DFT results

| formula | symmetry | functional | bulk elastic modulus [GPa] |
|---|---|---|---|
| HfW3N2 | P4mm | PBEsol | 323 |